Simulation summary

crystal, space group, method, result
RbMgAuSe2, Cmme, r²SCAN+rVV10, electron effective mass along [001] 0.32 mₑ; electron mass parallel to the b-axis 0.35 mₑ; m_e*[100] 0.45 mₑ
RuRhPt4, "P4/mmm, No. 123", r2SCAN, resistivity–mean free path product along the worst axis 15.5 ×10⁻¹⁶ Ω m²
ThCN, "C2/m, No. 12", r²SCAN shifted to the HSE06 gap, n_∞ 2.50; optical dielectric constant 6.26; refractive index at a wavelength of 589 nm 2.63; long-wavelength Δn 0.188; birefringence value (Δn) at λ = 589 nm 0.227; direct optical absorption onset E_onset at 1 μm⁻¹ 3.09 eV
K3Np3SnSe8, "R-3m, No. 166", r²SCAN+rVV10, heat of formation -1.51 eV per atom
Rh(SO4)F, "P-1, No. 2", r2SCAN, second-order elastic constant C11 101 GPa; second-order elastic constant C12 40.9 GPa; second-order elastic constant C13 36.9 GPa; second-order elastic constant C22 154 GPa; second-order elastic constant C23 58.8 GPa; second-order elastic constant C33 129 GPa
La3PdPt2Pb3, P-62m, r2SCAN, reflectance at 450 nm 44 %; reflectance at 550 nm 50 %; reflectance at 633 nm 56 %; reflectance at 650 nm 56 %
Tl2Ag2Se3S, "C2, No. 5", r²SCAN+rVV10, PDOS(E_F) of thallium 6s orbitals per eV per atom of Tl 0.00; PDOS(E_F) of thallium 6p orbitals per eV per atom of Tl 0.00; PDOS(E_F) of silver 4d orbitals per eV per atom of Ag 0.005; PDOS(E_F) of selenium 4p orbitals per eV per atom of Se 0.009; PDOS(E_F) of sulfur 3p orbitals per eV per atom of S 0.007
Hf3Zr3GeSb2, P-62m, r2SCAN, Ge 4p PDOS per atom integrated over occupied states 3.0; Ge 4p-band center vs. E_F (occupied states) -3.62 eV; Sb 5s PDOS per atom integrated over occupied states 1.4; Sb 5s-band center vs. E_F (occupied states) -10.72 eV; Sb 5p PDOS per atom integrated over occupied states 3.6; Sb 5p-band center vs. E_F (occupied states) -4.09 eV